Simulation summary

We ran DFT-LDA on the (110) facet of CoNi₃B₂ (cobalt nickel boride) (space group #42) (7.3 Å film) and found that its E_vac − EF is 4.88 eV. When the (112̄0) facet of beta-NaS (space group #194) (6.8 Å film) is calculated with DFT-LDA (remark: doubtful: it includes the strain energy of another functional's geometry), the surface energy γ is 0.53 J m-2. We ran r²SCAN on the (100) facet of ordered In₀.₈Ga₀.₂Sb (space group #44) (4.6 Å film) and found that its calculated electronic band gap is 1.27 eV. Experimentally, bulk In0.8Ga0.2Sb (alloy, F-43m) has a band gap of 0.23 eV (polycrystal, 300 K, electrical and optical). When the (010) surface of HfTiSiGe (space group Pm) (5.5 Å film) is calculated with GGA-PBEsol, the surface energy γ is 1.85 J m-2. When a neutral Ti vacancy (V_Ti) in TiNi₂Al intermetallic (space group #225) (32-atom cell, from the pure elements) is calculated with GGA-PBE, the defect formation energy is 2.64 eV. We ran GGA-PBEsol on the (001) facet of CsSi (cesium silicide) (space group #63) (9.7 Å film) and found that its surface energy γ is 0.36 J m-2. When a neutral Sn vacancy (V_Sn) in MgSnSb₂ (magnesium tin antimonide) (space group #160) (28-atom cell) is calculated with GGA-PBEsol, the average DOS within approximately ±0.4 eV of the Fermi level is 0.258 states/eV per atom. When GeSi₃C₃Sn (space group #8) is calculated with r²SCAN, the average DOS within approximately ±0.4 eV of the Fermi level is 0.105 states/eV per atom. We ran PBE+D3(BJ) on ordered HfSTe₀.₅Se₀.₅ (space group #156) and found that its a-axis length is 3.691 Å and its c-axis length is 24.35 Å. When a 2D form of MoW₂S₃Se₃ (space group #8) (1 layer) is calculated with MACE-MPA-0+D3(BJ) (machine-learned potential), the formation enthalpy is -0.68 eV per atom. We ran r²SCAN on a neutral B-on-Ni antisite (B_Ni) in FeNiB (iron nickel boride) (space group #46) (24-atom cell) and found that its average DOS within approximately ±0.4 eV of the Fermi level is 0.489 states/eV per atom, its degree of spin polarisation around EF is -45.28 %, its net spin magnetisation per cell is 19.15 Bohr magnetons and its largest local spin magnetic moment μ_spin is 2.447 Bohr magnetons. When the (001) facet of Ti₂Cu intermetallic (space group #139) (5.3 Å film) is calculated with r²SCAN, the E_vac − EF is 3.93 eV. When PbSi2Ge2C5 (space group R3m) is calculated with GGA-PBEsol, the D_calc is 6.286 g cm⁻³, the mean nearest-neighbor separation is 1.945 Å, the a-axis length is 3.259 Å, the c-axis length is 40.37 Å, the mean interatomic distance between silicon and its 4 nearest neighbouring atoms is 1.950 Å and the mean interatomic distance between germanium and its 4 nearest neighbouring atoms is 1.983 Å. We ran GGA-PBEsol on the (100) facet of o-HfO₂ (space group #29) (10.4 Å film) and found that its calculated smallest direct gap is 4.044 eV. Experimentally, bulk HfO2 (phase not stated) has a smallest direct gap of 5.9 eV. When the (101̄0) facet of Li₃N (lithium nitride) (space group #191) (9.4 Å film) is calculated with GGA-PBE (remark: doubtful: it includes the strain energy of another functional's geometry), the surface energy γ is 0.47 J m-2. When the (11-20) surface of ferroelectric LiNbO3 (space group R3c) (10.4 Å film) is calculated with WC, the conduction band minimum below the vacuum level is 3.59 eV. In the lab, LiNbO3 (R3c) shows an electron affinity of 1.5 eV.